| crystal | space group | measured | functional | remark | result |
|---|---|---|---|---|---|
| Cs2RbSb2Cl9 | P-3m1, #164 | - | r²SCAN+rVV10 shifted to the HSE06 gap | - | refractive index n (λ → ∞) 2.00; ε_inf 3.98; refractive index at a wavelength of 589 nm 2.13; zero-frequency electronic birefringence Δn(0) 0.001; birefringence at 589 nm 0.011; Abbe number Vd 8.3 |
| PbAlO(AsO4) | C2/c, #15 | - | r²SCAN shifted to the HSE06 gap | - | refractive index n (λ → ∞) 1.97; ε_inf 3.88; refractive index at a wavelength of 589 nm 2.01; zero-frequency electronic birefringence Δn(0) 0.054; birefringence at 589 nm 0.058; Abbe number Vd 34 |
| zircon ScVO4 | - | - | r²SCAN shifted to the HSE06 gap | - | refractive index n (λ → ∞) 2.16; ε_inf 4.65; refractive index at a wavelength of 589 nm 2.22; zero-frequency electronic birefringence Δn(0) 0.165; birefringence at 589 nm 0.181; Abbe number Vd 25 |
| BaGe2O5 | Cmce | - | r²SCAN shifted to the HSE06 gap | - | refractive index n (λ → ∞) 1.89; ε_inf 3.58; refractive index at a wavelength of 589 nm 1.92; zero-frequency electronic birefringence Δn(0) 0.028; birefringence at 589 nm 0.030; Abbe number Vd 46 |
| BaZrO3 | R-3 | BaZrO3 (Pm-3m): electronic permittivity 4 | r²SCAN shifted to the HSE06 gap | - | refractive index n (λ → ∞) 1.95; ε_inf 3.80; refractive index at a wavelength of 589 nm 1.98; zero-frequency electronic birefringence Δn(0) 0.024; birefringence at 589 nm 0.025; Abbe number Vd 40 |
| NaCuSnS3 | P21/m | - | r²SCAN shifted to the HSE06 gap | - | refractive index n (λ → ∞) 2.76; ε_inf 7.63; refractive index at a wavelength of 589 nm 3.12; zero-frequency electronic birefringence Δn(0) 0.740; birefringence at 589 nm 1.579; energy at which direct absorption first reaches 1 per micrometre 0.88 eV |
| NiRuF6 | R-3 | - | r²SCAN+U shifted to the HSE06 gap | - | refractive index n (λ → ∞) 1.73; ε_inf 2.99; refractive index at a wavelength of 589 nm 1.77; zero-frequency electronic birefringence Δn(0) 0.032; birefringence at 589 nm 0.039; energy at which direct absorption first reaches 1 per micrometre 2.50 eV |
| Sr2ScSbO6 | C2/m, #12 | - | r²SCAN shifted to the HSE06 gap | - | refractive index n (λ → ∞) 1.90; ε_inf 3.60; refractive index at a wavelength of 589 nm 1.93; zero-frequency electronic birefringence Δn(0) 0.013; birefringence at 589 nm 0.014; Abbe number Vd 47 |
| Tb2Ru2O7 pyrochlore | - | - | r²SCAN shifted to the HSE06 gap | 4f levels left out | refractive index n (λ → ∞) 2.58; ε_inf 6.67; refractive index at a wavelength of 589 nm 2.94; energy at which direct absorption first reaches 1 per micrometre 1.85 eV; calculated absorption onset energy minus bandgap 0.28 eV; energy at which direct absorption first reaches 10 per micrometre 2.03 eV |
| GeSe | R3m, #160 | GeSe (Pnma): refractive index 4.25 (at 589 nm) | r²SCAN shifted to the HSE06 gap | - | refractive index n (λ → ∞) 4.38; ε_inf 19.2; refractive index at a wavelength of 589 nm 4.94; zero-frequency electronic birefringence Δn(0) 0.143; birefringence at 589 nm 1.066; energy at which direct absorption first reaches 1 per micrometre 0.90 eV |
| C4H20B20Te4 | P-1, #2 | - | r²SCAN+rVV10 shifted to the HSE06 gap | - | refractive index n (λ → ∞) 2.04; ε_inf 4.17; refractive index at a wavelength of 589 nm 2.11; zero-frequency electronic birefringence Δn(0) 0.238; birefringence at 589 nm 0.299; Abbe number Vd 18 |
| CuAl(SO4)2 | C2/m, #12 | - | r²SCAN shifted to the HSE06 gap | - | refractive index n (λ → ∞) 1.60; ε_inf 2.57; refractive index at a wavelength of 589 nm 1.62; zero-frequency electronic birefringence Δn(0) 0.017; birefringence at 589 nm 0.017; Abbe number Vd 69 |